Q: What does r²SCAN ΔSCF on r²SCAN+rVV10 geometries give for a surface Hf atom (bonded to 6 O, and to N of the adsorbate; 1.5 Å below the adsorbate-free surface's top heavy atom; one of 2 alike) beside intact adsorbed SiH2(NHtBu)2 on hydroxylated monoclinic HfO2(-111), with 2.3 terminal OH and 2.3 bridging OH per nm² (coverage 0.76 per nm²) (remark: its lab check passed, but had no case like this; its calibration, in a metal, may not carry over; less sure for a transition metal in a compound)?
A: The hafnium 4f7/2 ionisation energy referred to the adsorbate-free surface's vacuum level after calibration against a single measured line is 21.28 eV.